| compound | system | method | remark | result |
|---|---|---|---|---|
| pristine Cu(100) | surface Cu atom (bonded to 8 Cu, and to Ge of the adsorbate; level with the adsorbate-free surface's top heavy atom) beside reacted GeH4 (split into GeH3 (on Cu) and H (on Cu)), surface coverage 0.99 nm⁻² | r2SCAN ΔSCF on r2SCAN+rVV10 geometries | its lab check passed, but had no case like this; other products may be lower | core-level Cu 2p3/2 binding energy (from the Fermi level, calibrated to one measured line) 932.72 eV; core-level Cu 2p3/2 binding-energy shift (relative to the substrate's own line) -0.09 eV; initial-state part of the Cu 2p3/2 shift (relative to the substrate's own line) -0.25 eV; final-state (screening) part of the Cu 2p3/2 shift (relative to the substrate's own line) 0.16 eV |
| clean (111) surface of Cu2O | surface Cu atom (bonded to O, and to O of the adsorbate; 0.6 Å below the adsorbate-free surface's top heavy atom) beside intact adsorbed EtOH, surface coverage 0.81 nm⁻² | HSE06 ΔSCF on r2SCAN+rVV10 geometries | its lab check passed, but had no case like this; another termination may be more stable; the surface is metastable, as it has a lower form; includes a rearrangement of the slab; its calibration, in a metal, may not carry over; less sure for a transition metal in a compound | core-level Cu 2p3/2 binding energy (from the vacuum level of the adsorbate-free surface, calibrated to one measured line) 937.78 eV |